Computed values

ordered In0.75Ga0.25As (P3m1, trigonal), V_In (q = 0) (site 2 of 3), supercell size: 32 atoms
functional: r²SCAN
mean outward shift of the defect site's first shell of neighbours: -0.244 Å
largest shift of a host atom: 0.269 Å

La6SbBi5 (C2/m, monoclinic)
functional: GGA-PBEsol
bulk modulus: 53 GPa

(100) BaCaCdPAs surface (Cmc2_1, orthorhombic), film 8.7 angstroms in thickness
functional: r²SCAN
calculated band gap: 1.1 eV

T′-phase La2CuO4, Au_Cu, 1 of 5 replaced
functional: r²SCAN
density of states within about 0.4 eV of the Fermi level: 0.108 states/eV per atom

Ga2Al3P3Sb2 (Cm), Sn substituting for Sb (site 2 of 2), 1 in 6
functional: HSE
calculated widest gap near the Fermi level: 0.625 eV
calculated gap between filled and empty levels: 0.000 eV

ZnPbAsSb (I2_12_12_1, orthorhombic)
functional: GGA-PBEsol
volume: 29 Å³/atom

WPd2Ag intermetallic (P4/mmm, tetragonal), Ag_Pd (q = 0), 32-atom cell, μi = μi(pure element)
functional: HSE
remark: doubtful: it includes the strain energy of another functional's geometry
formation energy: 1.1 eV

AgZn3InS5 (silver zinc indium sulfide) (P1, triclinic), Mg_Zn (site 1 of 6), 1 of 12 replaced
functional: GGA-PBEsol
substitution energy: -1.2 eV

TaPtAl (F-43m), (110) surface, 14.9 Å film
functional: GGA-PBEsol
surface energy: 2.6 J/m2

NaAg3Al2B2S8 (C2, monoclinic)
functional: MACE-MPA-0 (machine-learned potential)
elastic Debye temperature: 307.4 K

(100) ordered CdSn0.5Si0.5P2 surface (I-4, tetragonal), film 14.4 angstroms in thickness
functional: r²SCAN
electron affinity: 3.9 eV

(110) ordered Ta0.625Nb0.375 surface (P4/mmm, tetragonal), film 11.6 angstroms in thickness
functional: BEEF-vdW
work function: 4.8 eV

ReO3 (rhenium oxide) (P6/mmm, hexagonal), (10-10)-oriented surface, film 6.2 angstroms in thickness
functional: vdW-DF-cx
remark: doubtful: it includes the strain energy of another functional's geometry
surface energy: 1.1 J/m2

IrGe4 (iridium germanide) (P3_121, trigonal), Re_Ir, 1 of 6 replaced
functional: HSE
remark: doubtful: it includes the strain energy of another functional's geometry
substitution energy: 1.9 eV

Ag3Cu intermetallic, (0001) slab, ≈9 Å thick, Ag → Au substitution at the outermost Ag sites
functional: PBEsol+D3
density of states within about 0.2 eV of the Fermi level: 0.233 states/eV per atom

MgPtPdAu intermetallic (Pmmm, orthorhombic)
functional: HISS
density of states within about 0.4 eV of the Fermi level: 0.332 states/eV per atom

MnTiF6 (Fm-3m), (001) surface, 11.9 Å film
functional: HSE
mean distance to the nearest neighbour: 1.886 Å
distance between the film's outermost nuclei: 11.66 Å
shortest distance between two atoms: 1.758 Å

HfZr4Ti2N7 (hafnium zirconium titanium nitride) (R3m, rhombohedral)
functional: SevenNet-l3i5 (machine-learned potential)
formation energy: -1.7 eV/atom

perovskite ZnGeO3 (Pnma, orthorhombic), Cu_Ge, 1 of 8 replaced
functional: vdW-DF2
remark: doubtful: it includes the strain energy of another functional's geometry
substitution energy: 3.9 eV

Tl2HgSiTe4 (I-42m, tetragonal), H_i (q = 0), supercell size: 32 atoms
functional: HSE
calculated widest gap near the Fermi level: 0.377 eV
calculated gap between filled and empty levels: 0.377 eV
net spin moment of the cell: 1 μB
largest spin moment on one atom: 0.199 μB

Pt2ZnGa2 intermetallic (P-3m1, trigonal), Ag_Pt, 16.7% Ag substitution
functional: WC
density of states within about 0.4 eV of the Fermi level: 0.265 states/eV per atom

Ba8Te2SeSI4 (Immm)
functional: SG4
density of states within about 0.4 eV of the Fermi level: 0.421 states/eV per atom

Sb4STe5, neutral Sb vacancy (site 3 of 4) in a sheet, 20-atom cell
functional: HSE
remark: doubtful
work function: 5.4 eV

Au5Ag intermetallic (Cmmm, orthorhombic), (100)-oriented surface, film 12.4 angstroms in thickness
functional: r²SCAN
mean distance to the nearest neighbour: 2.873 Å
distance between the film's outermost nuclei: 10.39 Å
shortest distance between two atoms: 2.851 Å

Ru2Ir2Co5Pt intermetallic (C2/m, monoclinic)
functional: MACE-MPA-0 (machine-learned potential)
shear modulus (Hill average): 137.6 GPa
Young's modulus (Hill average): 349.3 GPa
Poisson's ratio (Hill average): 0.269
longitudinal speed of sound in a polycrystal: 5.628 km/s
transverse speed of sound in a polycrystal: 3.162 km/s
elastic Debye temperature: 445.6 K

GaMoO4F (P4/nmm, tetragonal)
functional: HSE
volume: 13 Å³/atom

RbO4Br (Pnma), (100) surface, 14.1 Å film
functional: MGGAC
ionization energy: 7.5 eV

(100) Pb7S2Se2Te3 surface (P-1, triclinic), film 8.9 angstroms in thickness
functional: HISS+SOC
calculated band gap: 0.6 eV

Hf2MoPd intermetallic (P4/mmm, tetragonal), (110)-oriented surface, film 9.3 angstroms in thickness
functional: MS1
remark: doubtful: it includes the strain energy of another functional's geometry
surface energy: 2.2 J/m2

Ca4NiS6 (calcium nickel sulfide) (R-3c, rhombohedral)
functional: HSE
lattice constant a: 10.96 Å
lattice constant c: 13.50 Å
density: 2.922 g/cm³
mean distance to the nearest neighbour: 2.507 Å
mean distance from Ca to its 6 nearest neighbours: 2.839 Å

RuRh intermetallic, (10-11) slab, thickness ≈ 9 Å, indexed as {20-21} in the underlying hexagonal cell
functional: HSE
work function: 4.6 eV

Mn2FeGa (F-43m), (110) surface, 4.0 Å film
functional: r²SCAN
remark: doubtful: it includes the strain energy of another functional's geometry
surface energy: 1.5 J/m2